Calculated properties

According to transition-state theory on r2SCAN+rVV10, the reaction Si-Si + NH3 → Si-NH2 + H-Si of one molecule with one Si-Si bond in Si52N56H16 model of Si-rich a-SiN:H with 13% hydrogen content (at one 2.37 Å bond picked as typical, with the attacked Si bonded to 2 N and 2 Si, and the leaving Si to 1 H, 2 N and 1 Si at angles of 100°, 114° and 119° to the bond) (remark: not checked against measurements; the glass is a bond-switching model; other bonds change too; the highest of 2 saddles; a higher saddle may lie on the way; no tunnelling or back reaction) has a log10 of the prefactor in s⁻¹ (including the zero-point term, 25 °C) of 12.2, a log10 of the rate constant in s⁻¹ (once the molecule is beside the bond, 400 °C) of -14.3, a log10 of the rate per bond in s⁻¹ (in equilibrium with the gas at 1 bar, 400 °C) of -16.7, a log10 of the prefactor in s⁻¹ (including the zero-point term, 400 °C) of 11.1, a log10 of the rate constant in s⁻¹ (once the molecule is beside the bond, 900 °C) of -3.9 and a log10 of the rate per bond in s⁻¹ (in equilibrium with the gas at 1 bar, 900 °C) of -7.7.